InNiCoMn (#216)
functional: DFT-LDA
average DOS within approximately ±0.2 eV of the Fermi level: 0.688 states/eV per atom
average Fermi velocity: 3.479 10⁵ m/s
spin polarization ratio near the Fermi energy: -26.11 %
largest on-site spin moment: 3.098 μ_B

Ti3Rh (Cmcm)
functional: optPBE-vdW
average DOS within approximately ±0.2 eV of the Fermi level: 1.060 states/eV per atom

La3Sb2S (#164)
functional: DFT (PBEsol)
average DOS within approximately ±0.2 eV of the Fermi level: 0.372 states/eV per atom
Voigt–Reuss–Hill shear modulus: 35.25 GPa
Hill-averaged Young's modulus: 89.62 GPa
stiffness matrix element C11: 109.7 GPa
stiffness matrix element C12: 35.84 GPa
stiffness matrix element C13: 51.51 GPa

Ir2CoSi6 (#164)
functional: DFT-LDA
average DOS within approximately ±0.2 eV of the Fermi level: 0.323 states/eV per atom

Sn2ZnCuBa2 (#187)
functional: hybrid DFT (HSE06)
average DOS within approximately ±0.2 eV of the Fermi level: 0.308 states/eV per atom

NbAsS (#71)
functional: hybrid DFT (HSE06)
average DOS within approximately ±0.2 eV of the Fermi level: 0.635 states/eV per atom

GaRhZr4 (#97)
functional: DFT (PBEsol)
average DOS within approximately ±0.2 eV of the Fermi level: 0.888 states/eV per atom
Voigt–Reuss–Hill shear modulus: 36.13 GPa
Hill-averaged Young's modulus: 99.20 GPa
stiffness matrix element C11: 189.7 GPa
stiffness matrix element C12: 108.8 GPa
stiffness matrix element C13: 99.47 GPa

InZnRh2 (#123)
functional: DFT (PBEsol)
average DOS within approximately ±0.2 eV of the Fermi level: 0.324 states/eV per atom
average Fermi velocity: 6.064 10⁵ m/s
Voigt–Reuss–Hill shear modulus: 82.23 GPa
Hill-averaged Young's modulus: 215.3 GPa
stiffness matrix element C11: 261.4 GPa
stiffness matrix element C12: 148.0 GPa

ordered Hf0.5Ti0.25Zr0.25N (#10), using the Hf2TiNbN4 cell parameters
functional: DFT (PBEsol)
average DOS within approximately ±0.2 eV of the Fermi level: 0.339 states/eV per atom

Sn2InFe3 (#191)
functional: DFT (PBEsol)
remark: not the ground state
average DOS within approximately ±0.2 eV of the Fermi level: 0.581 states/eV per atom
spin polarization ratio near the Fermi energy: -30.94 %
Voigt–Reuss–Hill shear modulus: 67.25 GPa
Hill-averaged Young's modulus: 169.6 GPa
stiffness matrix element C11: 223.1 GPa
stiffness matrix element C12: 95.41 GPa

BeSr2P2 (#36)
functional: DFT (r2SCAN)
average DOS within approximately ±0.2 eV of the Fermi level: 0.044 states/eV per atom

VCu2S4 (#111), (001) in-plane biaxial strain of +1.6%
functional: r2SCAN+rVV10
average DOS within approximately ±0.2 eV of the Fermi level: 0.767 states/eV per atom

ordered Sc2P0.5As0.5Bi (#10), [010], [001] shear strain component = +3.6%
functional: DFT (r2SCAN)
average DOS within approximately ±0.2 eV of the Fermi level: 0.223 states/eV per atom
ΔE vs. the undeformed cell: 4.652 meV/atom
shear stress: 1.763 GPa

Pd2BaSi (#166)
functional: HSEsol
average DOS within approximately ±0.2 eV of the Fermi level: 0.518 states/eV per atom
average Fermi velocity: 6.378 10⁵ m/s

V4WSc (#216)
functional: hybrid DFT (HSE06)
remark: doubtful: the average over energy may be far from the value at the Fermi level itself, and can even change the other way
average DOS within approximately ±0.2 eV of the Fermi level: 1.475 states/eV per atom

CuNi (#166)
functional: AM05
average DOS within approximately ±0.2 eV of the Fermi level: 1.111 states/eV per atom
average Fermi velocity: 2.678 10⁵ m/s
spin polarization ratio near the Fermi energy: -59.48 %
largest on-site spin moment: 0.404 μ_B

Zn2Ag4ScYSr2 (#21)
functional: DFT (PBEsol)
average DOS within approximately ±0.2 eV of the Fermi level: 0.903 states/eV per atom

Sc3C (P63/mcm), on the lattice of Sc3O
functional: DFT (PBEsol)
average DOS within approximately ±0.2 eV of the Fermi level: 1.339 states/eV per atom

GeTe (#156)
functional: rev-vdW-DF2
average DOS within approximately ±0.2 eV of the Fermi level: 0.145 states/eV per atom

CuCoWTi (#47), +2% axial strain in the [001] direction
functional: OFR2
average DOS within approximately ±0.2 eV of the Fermi level: 0.878 states/eV per atom
average Fermi velocity: 3.799 10⁵ m/s
ΔE vs. the undeformed cell: 2.401 meV/atom
σ (uniaxial, tension positive): 3.336 GPa

CrPbF6 (#148)
functional: DFT (PBEsol)
average DOS within approximately ±0.2 eV of the Fermi level: 0.866 states/eV per atom
spin polarization ratio near the Fermi energy: 100 %
Voigt–Reuss–Hill shear modulus: 10.20 GPa
Hill-averaged Young's modulus: 22.97 GPa
stiffness matrix element C11: 21.17 GPa
stiffness matrix element C12: -3.53 GPa

Ag4PdCa (#216), (111) biaxial strain, ε∥ = +1%, ε⊥ = 0
functional: SCAN
average DOS within approximately ±0.2 eV of the Fermi level: 0.267 states/eV per atom

Y2Co2In (Immm), on the lattice of Y2Ir2In
functional: DFT (PBEsol)
average DOS within approximately ±0.2 eV of the Fermi level: 0.876 states/eV per atom
spin polarization ratio near the Fermi energy: 0.24 %
largest on-site spin moment: 0.487 μ_B

IrRh3 (#221), +3% axial strain along [001] at fixed cross-section
functional: SCAN
average DOS within approximately ±0.2 eV of the Fermi level: 1.244 states/eV per atom
average Fermi velocity: 5.072 10⁵ m/s